First-principles data

formula & space group & system & method & result \\
\hline
FrSnTe3 & P-1, #2 & indium-on-tin substitution (In_Sn), on 1 of 6 sublattice sites & r²SCAN & lattice parameter along the a axis 7.890 Å; unit-cell edge length b 8.292 Å; c lattice constant 8.584 Å; average of the 4 shortest interatomic distances from the doping site 2.828 Å; ΔV/V (per-atom volumes) 0.254 % \\
InP & - & lutetium-on-indium substitution (Lu_In), on 1 of 16 sublattice sites & PBEsol & lattice parameter along the a axis 5.894 Å; average of the 4 shortest interatomic distances from the doping site 2.620 Å; ΔV/V (per-atom volumes) 0.828 % \\